First-principles data

Task: estimate the MACE-MPA-0 (machine-learned potential) result for YMn₂PbSi in I4mm, no. 107 (remark: not the ground state).
Answer: isotropic shear modulus μ (Hill approximation) 37.58 GPa, isotropic Young's modulus in the Voigt–Reuss–Hill (VRH) scheme 93.67 GPa, stiffness matrix element C11 93.99 GPa, stiffness matrix element C12 64.31 GPa, stiffness matrix element C13 42.66 GPa and stiffness matrix element C33 77.10 GPa